First-principles data

FeCu12In3 (No. 123) | MACE-MPA-0 (machine-learned potential) | shear modulus (Hill average) 40.67 GPa | Young's modulus (Hill average) 109.2 GPa | elastic constant C11 152.3 GPa | elastic constant C12 89.06 GPa | elastic constant C13 103.7 GPa | elastic constant C33 138.5 GPa
Rb2CaSnTe4 (No. 121) | PET-OMAD-S+D3(BJ) (machine-learned potential) | shear modulus (Hill average) 12.78 GPa | Young's modulus (Hill average) 32.71 GPa | elastic constant C11 46.60 GPa | elastic constant C12 14.68 GPa | elastic constant C13 12.30 GPa | elastic constant C33 51.25 GPa
Ca4BiS2Cl (No. 139) | PET-OMAD-S (machine-learned potential) | shear modulus (Hill average) 28.21 GPa | Young's modulus (Hill average) 70.53 GPa | elastic constant C11 107.0 GPa | elastic constant C12 20.13 GPa | elastic constant C13 18.52 GPa | elastic constant C33 95.55 GPa
Rh4Ni (No. 166) | PET-OMat-S (machine-learned potential) | shear modulus (Hill average) 129.2 GPa | Young's modulus (Hill average) 326.9 GPa | elastic constant C11 430.9 GPa | elastic constant C12 147.6 GPa | elastic constant C13 128.5 GPa | elastic constant C33 420.3 GPa
CdPb4S3Se2 (I4/mmm) | GGA-PBEsol | shear modulus (Hill average) 25.35 GPa | Young's modulus (Hill average) 65.39 GPa | elastic constant C11 88.13 GPa | elastic constant C12 51.25 GPa | elastic constant C13 15.70 GPa
Rb2In2PbSn (No. 99) | MACE-MPA-0 (machine-learned potential) | shear modulus (Hill average) 7.14 GPa | Young's modulus (Hill average) 18.15 GPa | elastic constant C11 22.38 GPa | elastic constant C12 10.37 GPa | elastic constant C13 8.20 GPa | elastic constant C33 21.03 GPa
C5H5I3GaN (P21/c), on the lattice of C5H5Br3GaN | PET-MAD-S 1.6+D3(BJ) (machine-learned potential) | shear modulus (Hill average) 7.87 GPa | Young's modulus (Hill average) 21.03 GPa | Poisson's ratio (Hill average) 0.336
K2SrZn2Se3S (P1), P1 order with 44% unlike pairs | SevenNet-0 (machine-learned potential) | shear modulus (Hill average) 9.97 GPa | Young's modulus (Hill average) 26.13 GPa | highest zone-centre vibration of the computed cell 279.2 cm⁻¹ | energy relative to the Cm order -4.630 meV/atom | Poisson's ratio (Hill average) 0.310 | longitudinal speed of sound in a polycrystal 3.155 km/s